DFT results

formula	symmetry	theory	heat of formation [eV per atom]
NiIrSi	F4̄3m, #216	DFT-LDA	-0.02